First-principles data

Compound; System; observed; Method; Work function [eV]
rocksalt ZrN; (110) face, 6.4-Å-thick slab; ZrN (Fm-3m): work function 3.9 eV; DFT-LDA; 2.79